Computed values

rev-vdW-DF2 predicts that a single Ag_Ti substitution 2.2 Å below the (100) surface of TiN (remark: run without spin, though it may be magnetic) has a height of the silver atom over the uppermost atoms of the pristine surface of -1.95 Å, an off-site displacement of Ag of 0.25 Å, a shortest Ag–N distance of 2.23 Å, a shortest Ag–Ti distance of 2.80 Å, an atoms-in-molecules (AIM) charge of silver of 0.44 e and a largest atomic displacement in the host lattice of 0.36 Å.